{"compound": "YPdZnGe2", "space_group": "I-4m2", "system": "neutral antisite Ge on the Pd sublattice, 25-atom supercell, elemental reference states", "method": "r2SCAN-L", "remark": "doubtful: it includes the strain energy of another functional's geometry", "formation enthalpy [eV]": 3.06}
{"compound": "β-Y2Si2O7", "space_group": "C2/m", "system": "Sr substituting for Y, 1 in 6", "method": "DFT (PBEsol)", "substitutional energy [eV]": 4.22}
{"compound": "TaNb2Rh3", "space_group": "P4/mmm", "system": "neutral Ta-on-Nb antisite, 24-atom cell, from the pure elements", "method": "SCAN+rVV10", "remark": "doubtful: it includes the strain energy of another functional's geometry", "formation enthalpy [eV]": -0.06}
{"compound": "disilicon carbide(100)", "space_group": "I-4m2", "system": "8.1 Å thick layer", "method": "r2SCAN+rVV10", "calculated band gap [eV]": 0.00}
{"compound": "HgPb2Br4", "space_group": "C2/m", "method": "DFT (PBEsol)", "transverse acoustic velocity v_T in polycrystalline form [km s⁻¹]": 0.878, "Debye temperature (elastic) [K]": 87.95}
{"compound": "magnesium sulfide(100)", "space_group": "P4_2/mnm", "system": "10.2 Å thick layer", "method": "revTPSS", "remark": "doubtful: it includes the strain energy of another functional's geometry", "surface energy [J/m²]": 0.44}
{"compound": "CuHg2InSe4(010)", "space_group": "Cm", "system": "8.4 Å thick layer", "method": "MACE-MPA-0 (machine-learned potential)", "surface energy [J/m²]": 0.18}
{"compound": "Y2TeS(11-20)", "space_group": "P6_3/mmc", "system": "8.0 Å thick layer", "method": "r2SCAN meta-GGA", "N(E) within ~0.2 eV of E_F [states/eV per atom]": 0.638}
{"compound": "Ti2NbRh3", "space_group": "P4/mmm", "system": "neutral antisite Rh on the Ti sublattice, 24-atom supercell, elemental reference states", "method": "rMS-RPBEl", "remark": "doubtful: it includes the strain energy of another functional's geometry", "formation enthalpy [eV]": 1.07}
{"compound": "VSn2TaTe2Se6", "space_group": "Pm", "method": "r2SCAN+D3(BJ)", "calculated band gap [eV]": 0.00}
{"compound": "Ca2Fe2Ge2N", "space_group": "C2/m", "method": "DFT (PBEsol)", "remark": "without LO-TO splitting", "highest-frequency Γ mode without LO–TO splitting [cm^-1]": 902}
{"compound": "Hf2Ge", "space_group": "I4/mcm", "system": "Ta at the Hf position, site fraction 1/16", "method": "vdW-DF2", "N(E) within ~0.4 eV of E_F [states/eV per atom]": 0.427}
{"compound": "Cr3CN", "space_group": "Cmcm", "method": "HSE06 hybrid DFT", "remark": "doubtful: it includes the strain energy of another functional's geometry", "ΔE_f [eV per atom]": 0.43}
{"compound": "HfCuSn", "space_group": "P6_3mc", "method": "DFT (PBEsol)", "N(E) within ~0.4 eV of E_F [states/eV per atom]": 0.364}
{"compound": "In2GaPAs2", "space_group": "Pm", "system": "S at the As position (site 4 of 4), site fraction 1/8", "method": "DFT (PBEsol)", "calculated HOMO-LUMO energy gap ΔE_HL [eV]": 0.000}
{"compound": "zircon-type yttrium orthovanadate", "method": "MS2", "ΔE_f [eV per atom]": -3.16}